Computed values

* TiMnAuP (#129): r2SCAN+rVV10 E_form -0.78 eV atom⁻¹
* Cr₂SnSe₅ (#70): r2SCAN+rVV10 mass density 5.63 g/cm3, cohesive energy E_c 3.73 eV atom⁻¹
* TaC₂O₆ (#2): r2SCAN+rVV10 mass density 4.17 g/cm3, energy relative to the most stable decomposition products 114 meV atom⁻¹, cohesive energy E_c 6.45 eV atom⁻¹
* Cs₂Te (dicesium telluride) (#122), (001)-oriented surface: r2SCAN+rVV10 specific surface energy 0.21 J m⁻²
* Mg₃MoN₄ (#42): a fit to the RPA's screening (on r2SCAN's bands) screening parameter 1.40 Å⁻¹
* CuMgMo2N3 (Pc): r2SCAN meta-GGA mass density 7.45 g/cm3, energy relative to the most stable decomposition products 48 meV atom⁻¹, cohesive energy E_c 5.18 eV atom⁻¹, DOS at E_F 0.16 per eV per atom
* Mn₃Te₄ (#215): r2SCAN meta-GGA computed energy gap 0.00 eV
* Ba₃FeWN₅ (#58): r2SCAN meta-GGA computed energy gap 1.46 eV
* RuMoF6 (Imma): r2SCAN+U computed minimum direct energy gap 0.83 eV
* Zn₂CrN₃ (#36), (110)-oriented surface: r2SCAN meta-GGA specific surface energy 1.59 J m⁻²
* CuZn3O3 (Pm): r2SCAN meta-GGA computed energy gap 0.00 eV
* SiP2O7 (P21), no spin: r2SCAN meta-GGA E_form -2.44 eV atom⁻¹
* LaNiMn₂N₃ (#63): r2SCAN meta-GGA mass density 7.01 g/cm3, energy relative to the most stable decomposition products 35 meV atom⁻¹, cohesive energy E_c 4.99 eV atom⁻¹, DOS at E_F 0.22 per eV per atom
* ScMoO₃ (#161): r2SCAN+U volume per atom 11.9 A^3/atom
* K₃LiGe₄ (#62): HSE06 hybrid DFT E_form -0.24 eV atom⁻¹
* ReFeNi₂ (#2): r2SCAN meta-GGA E_form -0.03 eV atom⁻¹
* Ti4Mo13Re3S32 (R3m): r2SCAN meta-GGA bulk elastic modulus 96 GPa
* Hf₂GeO₆ (#163): r2SCAN meta-GGA total magnetic moment per atom 0.00 μB/atom
* AlBN₂ (#122): r2SCAN meta-GGA bulk elastic modulus 279 GPa
* CrBi3As (P1): r2SCAN+rVV10 (remark: the magnetic order is undecided) total magnetic moment per atom 0.00 μB/atom
* Mg2Co6C (Fm-3m): r2SCAN meta-GGA volume per atom 11.3 A^3/atom
* CrHfF6 (I4/mmm): HSE06 hybrid DFT computed energy gap 3.93 eV
* Cu2RuWO6 (P-1): r2SCAN meta-GGA mass density 6.97 g/cm3, energy relative to the most stable decomposition products 68 meV atom⁻¹, cohesive energy E_c 5.28 eV atom⁻¹
* BiP₂O₆F (#14): r2SCAN+rVV10 computed minimum direct energy gap 4.46 eV
* VSe₂ (vanadium(IV) selenide) (#205): r2SCAN+rVV10 volume per atom 20.1 A^3/atom
* BaGa₅Si₃ (#11), NSP calculation: r2SCAN meta-GGA volume per atom 21.9 A^3/atom
* Mg4HfN4 (C2/m), no spin: r2SCAN meta-GGA volume per atom 13.1 A^3/atom
* Lu₂B₄O₉ (#7): r2SCAN meta-GGA volume per atom 10.2 A^3/atom
* Zr4CoPd4Pb4 (P-42m), (100) surface: r2SCAN meta-GGA specific surface energy 1.30 J m⁻²
* PdRuMoO₆ (#2): r2SCAN meta-GGA volume per atom 11.3 A^3/atom
* NiCr₃O₆ (#7): r2SCAN+U mass density 5.37 g/cm3, energy relative to the most stable decomposition products 30 meV atom⁻¹, DOS at E_F 0.32 per eV per atom
* Fe₃Sn₇ (#229): r2SCAN meta-GGA mass density 7.90 g/cm3, energy relative to the most stable decomposition products 228 meV atom⁻¹, cohesive energy E_c 3.45 eV atom⁻¹, DOS at E_F 0.62 per eV per atom